DFT results

Calculations on Al1 Fe2 Zn1 (I4̄m2) with PBEsol+DMFT yield a largest lasting moment of a d shell in the paramagnet of 1.748 μB, a largest instantaneous moment of a d shell of 2.262 μB and a mass enhancement of the quasiparticles of 4.334.

With PBEsol+DMFT, we obtain for Cr substituting for Fe in BaFe4Sb12 (Im-3) (1 in 8) a largest lasting moment of a d shell in the paramagnet of 3.168 μB and a largest instantaneous moment of a d shell of 3.417 μB.